{"compound": "Hf0.5Zr0.5O2:La (Pca2₁, 6.25% cation-site substitution, 1.56% of O sites vacant for charge balance)", "system": "(111) film, -1% biaxial strain, one Hf15Zr15La2O63 SQS", "method": "r²SCAN+rVV10", "La effective coordination number": 6.6, "average bond distance of La to its bonded neighbors [angstrom]": 2.386, "Hf effective coordination number": 6.7, "average bond distance of Hf to its bonded neighbors [angstrom]": 2.126, "Zr effective coordination number": 6.6, "average bond distance of Zr to its bonded neighbors [angstrom]": 2.135}